DFT results

Formula	Space group	Functional	Result
trigonal Ba2CdZnO2Se2	P3m1, no. 156	r2SCAN	5p orbital population per Ba atom (occupied states) 5.9; occupied Ba 5p band centre relative to the VBM -10.97 eV; 4d orbital population per Cd atom (occupied states) 10; occupied Cd 4d band centre relative to the VBM -7.35 eV; 3d orbital population per Zn atom (occupied states) 10; occupied Zn 3d band centre relative to the VBM -5.67 eV
tetragonal Co2RhGa3	P4/mmm, no. 123	r2SCAN	4p orbital population per Ga atom (occupied states) 2.3; centre of gravity of the occupied Ga 4p states with respect to the Fermi energy -4.70 eV
tetragonal TiVCu4Al2	P4/mmm, no. 123	r2SCAN	3p orbital population per Al atom (occupied states) 2.9; centre of gravity of the occupied Al 3p states with respect to the Fermi energy -3.72 eV
tetragonal BaIrCuGa2	P4/mmm, no. 123	r2SCAN	4s orbital population per Ga atom (occupied states) 1.4; centre of gravity of the occupied Ga 4s states with respect to the Fermi energy -6.61 eV; 4p orbital population per Ga atom (occupied states) 2.3; centre of gravity of the occupied Ga 4p states with respect to the Fermi energy -3.03 eV
triclinic C12H11ClN4O	P-1, no. 2	r2SCAN+rVV10	2p orbital population per C atom (occupied states) 2.6; occupied C 2p band centre relative to the VBM -5.00 eV; 1s orbital population per H atom (occupied states) 0.6; occupied H 1s band centre relative to the VBM -5.95 eV; 2p orbital population per O atom (occupied states) 4.6; occupied O 2p band centre relative to the VBM -3.32 eV
tetragonal Hf2NiPdCu2Al2	P-4m2, no. 115	r2SCAN	3d orbital population per Cu atom (occupied states) 9.7; centre of gravity of the occupied Cu 3d states with respect to the Fermi energy -3.59 eV; 3p orbital population per Al atom (occupied states) 2.6; centre of gravity of the occupied Al 3p states with respect to the Fermi energy -3.26 eV
tetragonal ThNi2B2C	I4/mmm, no. 139	r2SCAN	6d orbital population per Th atom (occupied states) 2.5; centre of gravity of the occupied Th 6d states with respect to the Fermi energy -3.75 eV; 5f orbital population per Th atom (occupied states) 0.6; centre of gravity of the occupied Th 5f states with respect to the Fermi energy -2.42 eV; 3d orbital population per Ni atom (occupied states) 8.7; centre of gravity of the occupied Ni 3d states with respect to the Fermi energy -2.44 eV
orthorhombic RbF3	P2_12_12_1, no. 19	r2SCAN	4p orbital population per Rb atom (occupied states) 6.0; occupied Rb 4p band centre relative to the VBM -6.41 eV; 2p orbital population per F atom (occupied states) 5.3; occupied F 2p band centre relative to the VBM -1.45 eV
monoclinic Nb2Ru2SbAs	Pm, no. 6	r2SCAN	4d orbital population per Nb atom (occupied states) 4.1; occupied Nb 4d band centre relative to the VBM -2.26 eV; 4d orbital population per Ru atom (occupied states) 7.5; occupied Ru 4d band centre relative to the VBM -2.54 eV; 5s orbital population per Sb atom (occupied states) 1.4; occupied Sb 5s band centre relative to the VBM -10.29 eV
orthorhombic Mn8Si	Fmm2, no. 42	r2SCAN	3d orbital population per Mn atom (occupied states) 5.7; centre of gravity of the occupied Mn 3d states with respect to the Fermi energy -2.85 eV; 3p orbital population per Si atom (occupied states) 3.5; centre of gravity of the occupied Si 3p states with respect to the Fermi energy -4.04 eV
rhombohedral Mn2Ti3Nb(PO4)6	R3, no. 146	r2SCAN+U	3p orbital population per P atom (occupied states) 1.0; occupied P 3p band centre relative to the VBM -7.73 eV; 2p orbital population per O atom (occupied states) 5.0; occupied O 2p band centre relative to the VBM -5.54 eV
LaCu3Te3	R-3	r2SCAN+rVV10	5d orbital population per La atom (occupied states) 2.1; 4f orbital population per La atom (occupied states) 0.2; occupied La 4f band centre relative to the VBM -1.70 eV; 3d orbital population per Cu atom (occupied states) 9.8; occupied Cu 3d band centre relative to the VBM -2.61 eV; 5s orbital population per Te atom (occupied states) 1.7